rock-salt NbC [Fm-3m], +1.5% uniaxial strain along [001]
functional: GGA-PBEsol
DOS near E$_{F}$ (about ±0.2 eV): 0.366 states/eV per atom
average electron speed at the Fermi level: 8.098 10⁵ m/s
ħω_p (directional average): 7.514 eV
in-plane Drude plasma frequency: 7.556 eV
Drude ħω_p (c-axis component): 7.429 eV
direction-averaged ρλ: 7.129 10⁻¹⁶ Ω m²

hcp Mg [P63/mmc], at 1 GPa
functional: GGA-PBEsol
remark: doubtful
DOS near E$_{F}$ (about ±0.2 eV): 0.367 states/eV per atom